First-principles data

According to r²SCAN, a neutral Ga-on-Fe antisite (14-fold site) in Fe8Ga (I4/mmm) (27-atom cell, Ga-rich) has a defect formation energy of -0.22 eV.